DFT results

ScPtZn2 (space group P4/mmm) was studied in r²SCAN, where its crystal density equals 9.62 g cm⁻³, its atomization energy per atom equals 3.80 eV per atom and its Fermi-level density of states equals 0.482 per eV per atom. Within r²SCAN+U, VFeLa<sub>2</sub>O<sub>6</sub> (space group C2/m, No. 12) is found to have a crystal density of 6.53 g cm⁻³ and an E<sub>compound</sub> − E<sub>competing</sub> phases of 26 meV/atom. Within r²SCAN, Ni<sub>2</sub>MnLa (space group Cmcm, No. 63) is found to have a crystal density of 7.15 g cm⁻³, an E<sub>compound</sub> − E<sub>competing</sub> phases of 63 meV/atom, an atomization energy per atom of 4.33 eV per atom and a Fermi-level density of states of 0.65 per eV per atom. ScPdTe<sub>3</sub> (space group P-6m2, No. 187) (NM calculation) was studied in r²SCAN+rVV10, where its crystal density equals 6.59 g cm⁻³, its atomization energy per atom equals 4.07 eV per atom and its Fermi-level density of states equals 0.453 per eV per atom. Within r²SCAN+U, Na2Li4Co2O5 (space group Pmn21) is found to have a crystal density of 3.06 g cm⁻³ and an E<sub>compound</sub> − E<sub>competing</sub> phases of 79 meV/atom. Within r²SCAN+rVV10, PtGeBr4 (space group P-1) is found to have a crystal density of 5.20 g cm⁻³ and an atomization energy per atom of 3.17 eV per atom. Experimentally, Pt3U (hexagonal, P63/mmc) has a density of 19.4 g/cm³ (from lattice parameters). Within r²SCAN, Pt<sub>3</sub>U (space group Pm-3m, No. 221) is found to have a crystal density of 19.10 g cm⁻³, an E<sub>compound</sub> − E<sub>competing</sub> phases of 11 meV/atom, an atomization energy per atom of 6.50 eV per atom and a Fermi-level density of states of 1.03 per eV per atom. WLaO<sub>5</sub> (space group Cmmm, No. 65) was studied in r²SCAN+rVV10, where its crystal density equals 7.61 g cm⁻³, its E<sub>compound</sub> − E<sub>competing</sub> phases equals 224 meV/atom and its atomization energy per atom equals 6.48 eV per atom. Within r²SCAN+rVV10, Cu<sub>4</sub>Mn<sub>2</sub>Ba<sub>3</sub>As<sub>2</sub>Te<sub>4</sub> (space group I4/mmm, No. 139) is found to have a crystal density of 6.46 g cm⁻³ and an atomization energy per atom of 3.95 eV per atom. Within r²SCAN, WTl<sub>2</sub>Se<sub>4</sub> (space group Pnma, No. 62) is found to have a crystal density of 6.69 g cm⁻³ and an atomization energy per atom of 3.65 eV per atom. Within r²SCAN+rVV10, MgSbTe (space group P3m1, No. 156) is found to have a crystal density of 4.69 g cm⁻³, an E<sub>compound</sub> − E<sub>competing</sub> phases of 21 meV/atom, an atomization energy per atom of 3.04 eV per atom and a Fermi-level density of states of 0.07 per eV per atom. pyrite-type ZnSe<sub>2</sub> was studied in r²SCAN, where its crystal density equals 5.91 g cm⁻³ and its atomization energy per atom equals 2.61 eV per atom. AlCoNa<sub>2</sub>O<sub>4</sub> (space group Pc, No. 7) was studied in r²SCAN, where its crystal density equals 3.17 g cm⁻³, its E<sub>compound</sub> − E<sub>competing</sub> phases equals 121 meV/atom and its atomization energy per atom equals 4.81 eV per atom. As measured, CaTe (Fm-3m) has a density of 4.33 g/cm³ (B1) and a cohesive energy of 662 kJ/mol (heats of formation). rock-salt CaTe (space group Fm-3m, No. 225) was studied in r²SCAN+rVV10, where its crystal density equals 4.35 g cm⁻³, its E<sub>compound</sub> − E<sub>competing</sub> phases equals -998 meV/atom and its atomization energy per atom equals 4.29 eV per atom. Within r²SCAN, Mn<sub>4</sub>Ac<sub>3</sub>BaO<sub>12</sub> (space group I4/mmm, No. 139) is found to have a crystal density of 8.30 g cm⁻³, an E<sub>compound</sub> − E<sub>competing</sub> phases of -19 meV/atom, an atomization energy per atom of 5.91 eV per atom and a Fermi-level density of states of 0.08 per eV per atom. FeNbO2F4 (space group C2/c) was studied in r²SCAN+U+rVV10, where its crystal density equals 4.08 g cm⁻³ and its E<sub>compound</sub> − E<sub>competing</sub> phases equals 7 meV/atom.